Calculated properties

Calculations on ZnGaSe2 in Pm with r2SCAN+rVV10 yield a formation enthalpy of -0.70 eV atom⁻¹.